C6H6Se4 (space group P21) (at 1 GPa) was studied in rVV10, where its volume per atom equals 13.0 Å³/atom.
Hf<sub>4</sub>Ru<sub>8</sub>SnGe<sub>3</sub> (space group Pm-3m) was studied in HSE06, where its calculated lowest direct bandgap equals 0.509 eV.
Within rev-vdW-DF2, HfSn<sub>3</sub>S<sub>6</sub>Se<sub>2</sub> (space group P3m1) (biaxially strained by -3% in the (10-10) plane) is found to have a calculated E<sub>gap</sub> of 0.00 eV.
Within HLE17, Sr<sub>3</sub>Cr<sub>2</sub>N<sub>8</sub> (space group R-3m) is found to have a spin polarization ratio near the Fermi energy of -100 % and a largest single-site spin moment (m<sub>max</sub>) of 1.315 μ_B.
Within PET-OMat-S (machine-learned potential), Sc3Ag3ReSe8 (space group R-3m) (remark: without LO-TO splitting) is found to have a top zone-centre optical mode of 263 cm-1.
Within PET-OMAD-S (machine-learned potential), Ge<sub>5</sub>Si<sub>2</sub>C<sub>7</sub> (space group R3m) (remark: doubtful: it includes the strain energy of another functional's geometry) is found to have a ΔE<sub>f</sub> of 0.54 eV/atom.
HgZn<sub>3</sub>S<sub>4</sub> (space group Amm2) (Ima2-ordered) was studied in PBEsol, where its ΔE<sub>f</sub> equals -0.63 eV/atom.
Within PBEsol, YFeB (space group P4/nmm) (external pressure of 4 GPa) is found to have a calculated E<sub>gap</sub> of 0.00 eV.